At the r2SCAN level, BiK3F6 [R3] shows a direction-averaged optical dielectric constant of 2.111, a static refractive index n(0) averaged over directions of 1.453 and a birefringence (ne − no) of -0.017. At the r2SCAN level, ordered Al1.25Ga0.75O3 [P1] shows a direction-averaged optical dielectric constant of 3.566 and a static refractive index n(0) averaged over directions of 1.888. According to r2SCAN, TaSr2NO3 [Cmcm] (-3.6% equibiaxial strain in (010)) (remark: doubtful) has a direction-averaged optical dielectric constant of 5.212 and a static refractive index n(0) averaged over directions of 2.283. According to PBEsol, VCsOBrCl3 [P1] (+1% equibiaxial strain in (100)) (remark: doubtful) has a direction-averaged optical dielectric constant of 3.664 and a static refractive index n(0) averaged over directions of 1.914. At the r2SCAN level, PbCdSTe [Cm] (remark: doubtful) shows a direction-averaged optical dielectric constant of 14.35 and a static refractive index n(0) averaged over directions of 3.788. At the PBEsol level, RbKAuSb [P21/m] (on the lattice of RbKAuAs) (remark: doubtful) shows a direction-averaged optical dielectric constant of 8.465 and a static refractive index n(0) averaged over directions of 2.909. At the r2SCAN level, PbNiScLi [F-43m] (remark: doubtful) shows a direction-averaged optical dielectric constant of 22.63 and a static refractive index n(0) averaged over directions of 4.758. According to PBEsol, ordered Mg0.25Cd0.25Zn0.5Te0.25S0.75 [Cm] (remark: doubtful) has a direction-averaged optical dielectric constant of 6.351 and a static refractive index n(0) averaged over directions of 2.520. At the r2SCAN level, BiSc3As4O16 [P2] shows a direction-averaged optical dielectric constant of 4.373 and a static refractive index n(0) averaged over directions of 2.091. According to r2SCAN+D4, lithium thiogallate [I-42d] has a direction-averaged optical dielectric constant of 4.589, a static refractive index n(0) averaged over directions of 2.142 and a birefringence (ne − no) of 0.061. At the PBEsol level, ordered Zr1.5Ti0.5N2O [Cm] (remark: doubtful) shows a direction-averaged optical dielectric constant of 9.123 and a static refractive index n(0) averaged over directions of 3.020. According to PBEsol, W2BiCuO8 [P1] (-1% equibiaxial strain in (001)) (remark: doubtful) has a direction-averaged optical dielectric constant of 6.727 and a static refractive index n(0) averaged over directions of 2.594. At the r2SCAN level, GaNaGeSe2S2 [C2] shows a direction-averaged optical dielectric constant of 4.953 and a static refractive index n(0) averaged over directions of 2.226. According to HLE16, TaBaNO2 [P4mm] has a direction-averaged optical dielectric constant of 5.382 and a static refractive index n(0) averaged over directions of 2.320. At the BLYP level, Rb5H4Cl [Immm] shows a direction-averaged optical dielectric constant of 2.596 and a static refractive index n(0) averaged over directions of 1.611. At the PBEsol level, KLiSSe4 [I-4] (remark: doubtful) shows a direction-averaged optical dielectric constant of 7.861 and a static refractive index n(0) averaged over directions of 2.804. At the HLE16 level, diindium pentatelluride [I4/m] shows a direction-averaged optical dielectric constant of 9.738 and a static refractive index n(0) averaged over directions of 3.121. According to PBEsol, RhZnScO4 [Imma] (-0.75% equibiaxial strain in (100)) (remark: doubtful) has a direction-averaged optical dielectric constant of 6.173 and a static refractive index n(0) averaged over directions of 2.485. According to LDA, zinc-blende CdS [F-43m] (remark: doubtful) has a direction-averaged optical dielectric constant of 6.855 and a static refractive index n(0) averaged over directions of 2.618. In experiments on it, the electronic permittivity is 5.27 (zincblende) and the refractive index is 2.5 (hawleyite, at 589 nm). At the PBEsol level, K2SeSO8 [P1] shows a direction-averaged optical dielectric constant of 2.401 and a static refractive index n(0) averaged over directions of 1.550. According to PBEsol, MoSrS4 [I41/a] (remark: doubtful) has a direction-averaged optical dielectric constant of 7.586 and a static refractive index n(0) averaged over directions of 2.754. At the PBEsol level, CdRbPO4 [I-4] shows a direction-averaged optical dielectric constant of 2.553, a static refractive index n(0) averaged over directions of 1.598 and a birefringence (ne − no) of -0.011. According to r2SCAN, Cs2Sb2OTe3 [P1] (remark: doubtful: differences from other cells or methods may come from unequal k-meshes, smearings or other settings) has a direction-averaged optical dielectric constant of 6.058. At the r2SCAN+D3(BJ) level, WMg2CaO6 [R3] shows a direction-averaged optical dielectric constant of 3.834, a static refractive index n(0) averaged over directions of 1.958 and a birefringence (ne − no) of -0.037.